First-principles data

1. beta-gallia (C2/m), V_Ga, charge +2, spin 3/2, on the Ga site with 4 O at a mean 1.84 Å, about C1 symmetry, nucleus: O with 1 O at 1.31 Å, 6.47 Å from the atom with the most spin: HSE06 (remark: a lower, rearranged state exists; the state is in doubt; the ground state is unsure) smallest-magnitude principal value of the ¹⁷O hyperfine tensor 15.7 MHz, intermediate-magnitude principal value of the ¹⁷O hyperfine tensor 18.6 MHz, ¹⁷O HFC principal value Aii (greatest in magnitude) -88.7 MHz, core contribution to the ¹⁷O Fermi contact term 30.1 MHz
2. organosilicate glass (SiCOH) with one methyl group to three Si (modelled as Si30C10O55H30), reaction Si-CH3 + H2O → Si-OH + CH4 of one molecule with one Si-CH3 bond, at one 1.83 Å bond picked for a low product, with the attacked Si bonded to 3 O and 1 C, and the leaving C to 3 H and 1 Si at angles of 109°, 112° and 113° to the bond: rev-vdW-DF2 on r2SCAN+rVV10 geometries (remark: not checked against measurements; the glass is a bond-switching model) insertion energy of the intact molecule from the gas phase to a site beside the bond in the empty glass -0.03 eV